| Formula | Symmetry | Case | Theory | Adsorption energy of CO by HSE06+D4 [eV] |
|---|---|---|---|---|
| tetragonal SnHgAg<sub>2</sub>Te<sub>4</sub>(102) | I-42m, no. 121 | slab: large | the study of adsorption in HSE06+D4 (starting from r²SCAN+rVV10's structures) | -0.24 |